intermetallic Pt2NiAl4 (R-3m, No. 166)
functional: r2SCAN meta-GGA
E_form: -0.9 eV per atom

intermetallic Hf2Mn3Ru (R-3m, No. 166)
functional: PET-OMat-S (machine-learned potential)
remark: without LO-TO splitting
maximum zone-center phonon frequency (no LO-TO splitting): 317 1/cm